First-principles data

NbO4V (#4) (FM spin arrangement) was studied in DFT-PBE, where its theoretical band gap equals 0.00 eV.
wurtzite InAs (P63mc) was studied in PBEsol+D3(BJ) (remark: doubtful), where its elastic constant C44 equals 20.09 GPa, its Poisson's ratio (Hill average) equals 0.331, its Vickers hardness (empirical estimate) equals 3.557 GPa, its longitudinal speed of sound in a polycrystal equals 4.013 km/s, its transverse speed of sound in a polycrystal equals 2.017 km/s and its elastic Debye temperature equals 223.9 K. Experimentally, InAs (F-43m) has a Poisson's ratio of 0.28 (polycrystal), a longitudinal speed of sound of 4.28 km/s, a transverse speed of sound of 2.35 km/s and a Debye temperature of 249 K (bulk value). Experimentally, InAs (sphalerite, F-43m) has a Vickers hardness of 3.3 GPa.